{"compound": "ZrI2Cl", "space_group": "No. 25", "method": "r2SCAN+rVV10", "net magnetization [μB/atom]": 0.0}
{"compound": "Mg2Ti2C", "space_group": "No. 164", "method": "r2SCAN meta-GGA", "net magnetization [μB/atom]": 0.0}
{"compound": "LiThI4", "space_group": "P-1", "method": "HSE06 hybrid DFT", "calculated bandgap [eV]": 0.0}
{"compound": "Th2Ta6O19", "space_group": "P63/m", "system": "no spin", "method": "r2SCAN meta-GGA", "crystal density [g cm⁻³]": 8.69, "cohesive energy [eV atom⁻¹]": 7.53}